## K8SiTe3F6 (Pm-3m)
HSE06 results
formation energy per atom: -2.22 eV/atom

## BaCuO2 (Cmcm)
r2SCAN+U+rVV10 results
formation energy per atom: -1.92 eV/atom

## Ti48PbSi15 (P-6m2)
r²SCAN results
formation energy per atom: -0.45 eV/atom

## TiMnNi4Cu3Al5 (R3m)
r²SCAN results
formation energy per atom: -0.47 eV/atom

## NdAlB4 (Cmmm)
r²SCAN results
formation energy per atom: -0.45 eV/atom

## Lu2Al47B98 (P6/m)
r²SCAN results
formation energy per atom: -0.07 eV/atom

## LaC4 (C2/m)
r2SCAN+rVV10 results
formation energy per atom: -0.23 eV/atom

## KNaCa2Re2O10 (P4/nmm)
r²SCAN results
formation energy per atom: -2.32 eV/atom